Computed values

- Ru(C2O4)2(H2O)2²⁻ (aq), octahedral, singlet, ligand bound by 4 carboxyl O; ligand, in any protonation state: oxalate: ωB97M-V/SMD//B3LYP-D4 with no outer waters lowest Wiberg bond order from Ru to the ligand's carboxyl O 0.32, highest Wiberg bond order from Ru to the ligand's carboxyl O 0.35, Wiberg bond order from Ru to water 0.25